Computed values

## Σ7 (321)[-111] symmetric tilt grain boundary in rock-salt ZrN
r2SCAN results
remark: not checked against measurements
work of separation W$_{sep}$ to relaxed, clean crystal surfaces: 2.86 J/m^2
bulk cleavage energy on the grain boundary planes: 5.16 J/m^2

## the Σ29 (520)[001] symmetric tilt grain boundary in diamond-cubic Ge
r2SCAN results
remark: not checked against measurements; may depend on the cell's size
work of separation W$_{sep}$ to relaxed, clean crystal surfaces: 1.93 J/m^2

## the (41-53) twin boundary in WC-type MoP
r2SCAN results
remark: not checked against measurements
work of separation W$_{sep}$ to relaxed, clean crystal surfaces: 2.68 J/m^2
bulk cleavage energy on the grain boundary planes: 4.61 J/m^2

## Σ9 (221) twin boundary in B20 CoSi
r2SCAN results
remark: not checked against measurements; r2SCAN probably overstates its magnetism
work of separation W$_{sep}$ to relaxed, clean crystal surfaces: 3.36 J/m^2

## symmetrical tilt grain boundary (20$\bar{2}$3)[1$\bar{2}$10] in hcp rhenium
r2SCAN results
remark: not checked against measurements
work of separation W$_{sep}$ to relaxed, clean crystal surfaces: 5.80 J/m^2
bulk cleavage energy on the grain boundary planes: 7.29 J/m^2

## the Σ9 (111)/(-1-15)[1-10] asymmetric tilt grain boundary in rock-salt HfN
r2SCAN results
remark: not checked against measurements; a lower structure may exist
work of separation W$_{sep}$ to relaxed, clean crystal surfaces: 2.89 J/m^2

## (30$\bar{3}$4) twin boundary in TaN of WC structure type
r2SCAN results
remark: not checked against measurements; a lower structure may exist
work of separation W$_{sep}$ to relaxed, clean crystal surfaces: 4.26 J/m^2

## the Σ33 (714)[11-2] symmetric tilt grain boundary in fcc Al
r2SCAN results
remark: not checked against measurements
work of separation W$_{sep}$ to relaxed, clean crystal surfaces: 1.62 J/m^2
bulk cleavage energy on the grain boundary planes: 2.29 J/m^2